DFT results

| crystal | symmetry | system | method | remark | calculated largest energy gap near the Fermi level [eV] |
|---|---|---|---|---|---|
| tetragonal FrInO2 | I-42d, tetragonal | neutral V_In defect, 32-atom simulation cell | DD-RSH-CAM | doubtful | 2.909 |